When a free-standing ZrO₂ slab (parent phase: monoclinic P21/c, orientation: (010), cation layers: 6) (O → NH substitution, 2 per 27 Å² on each side) is calculated with r2SCAN+rVV10 (remark: not checked against measurements), the d_1,2 (cation layers numbered from the surface, mean of both surfaces) is 2.290 Å, the d_2,3 (cation layers numbered from the surface, mean of both surfaces) is 2.656 Å and the d_3,4 (cation layers numbered from the surface, mean of both surfaces) is 2.604 Å.